gaseous IrHCl, name: chlorohydridoiridium
functional: PBE0-D3(BJ)//ωB97X-D3(BJ)
remark: not checked against measurements; not a one-electron transition, so may not be a spectrum's first strong band
vertical electron affinity: 1.67 eV

gaseous SnBrI, name: bromoiodotin
functional: PBE0-D3(BJ)//ωB97X-D3(BJ)
remark: not checked against measurements; probably a little low, as the bonds to iodine come out too short
vertical electron affinity: 1.57 eV
anion vertical detachment energy: 1.87 eV